r2SCAN run on Ba6Ag2N in No. 14, (010) slab, Ba-terminated, with Ba beneath finished: vacuum work function = 2.48 eV
r²SCAN+rVV10 run on Ba3MgO in Pm-3m, (110) surface, ending in half a plane of Ba over BaMgO finished: vacuum work function = 2.66 eV
r²SCAN+rVV10 run on B1 yttrium antimonide, (100) slab, YSb-terminated, with YSb beneath finished: vacuum work function = 4.12 eV
r2SCAN run on Ca2Fe9O13 in No. 12, (001) slab, O-terminated, with Fe beneath finished: vacuum work function = 4.46 eV
r2SCAN run on SrRu3O9 in No. 11, (021) slab, O-terminated, with O and Ru2O beneath finished: vacuum work function = 5.33 eV
r2SCAN run on perovskite calcium ruthenium trioxide, (010) slab, O-terminated, with Ru beneath finished: vacuum work function = 4.83 eV
r2SCAN run on Ca2Pt4Ga3Al in No. 115, (001) slab, Ga-terminated, with 2 Pt beneath finished: vacuum work function = 4.66 eV
r2SCAN run on Ca2Zn3Ga4Ge in P-4m2, (100) surface, ending in CaZnGa2Ge over CaZn2Ga2 finished: vacuum work function = 3.91 eV
r2SCAN run on ThFe2Al10 in Cmcm, (110) surface, ending in half a plane of Al over Al finished: vacuum work function = 4.33 eV
r2SCAN run on La2Sc2Sn2O in No. 139, (001) slab, La-terminated, with Sn beneath finished: vacuum work function = 2.15 eV
r2SCAN run on FeNb3S6 in No. 182, (10-11) slab, Nb-terminated, with S, S, Nb, S and Fe beneath finished: vacuum work function = 4.05 eV
r2SCAN run on MgIn3 in No. 221, (100) slab, terminated by 2 In, with MgIn beneath finished: vacuum work function = 4.17 eV
r2SCAN run on NaTi5Se8 in No. 12, (010) slab, NaTi5Se8-terminated, with NaTi5Se8 beneath finished: vacuum work function = 4.42 eV
r²SCAN+rVV10 run on NbTe4 in P4/mcc, (100) surface, ending in Te over Te and Nb finished: vacuum work function = 4.86 eV
r2SCAN run on FePt2Zn in No. 123, (100) slab, terminated by half a plane of FeZn, with 2 Pt beneath finished: vacuum work function = 4.38 eV
r2SCAN run on Ca2PdAl3 in No. 194, (0001) slab, terminated by half a plane of Pd, with Ca beneath finished: vacuum work function = 2.21 eV
r2SCAN run on BaMgSi in No. 129, (100) slab, terminated by half a plane of BaMgSi, with BaMgSi beneath finished: vacuum work function = 2.46 eV
r²SCAN+rVV10 run on HgSn3SbP in No. 11, (100) slab, Sn-terminated, with Hg beneath finished: vacuum work function = 4.04 eV
r2SCAN run on ZnVSF5 in No. 2, (010) slab, terminated by half a plane of V, with 3 F beneath finished: vacuum work function = 6.59 eV
r2SCAN run on AgInSbS4 in No. 74, (011) slab, terminated by half a plane of In, with Ag beneath finished: vacuum work function = 5.25 eV
r2SCAN run on CsCl-type PdBe, (111) slab, Pd-terminated, with Be beneath finished: vacuum work function = 4.55 eV
r2SCAN run on Ti4CN in No. 14, (001) slab, terminated by 2 Ti, with CN beneath finished: vacuum work function = 2.84 eV
r²SCAN+rVV10 run on BaCdSb2 in No. 139, (001) slab, terminated by half a plane of Ba, with 2 Sb beneath finished: vacuum work function = 1.22 eV
r2SCAN run on MnB in Cmcm, (111) surface, ending in B over Mn finished: vacuum work function = 4.84 eV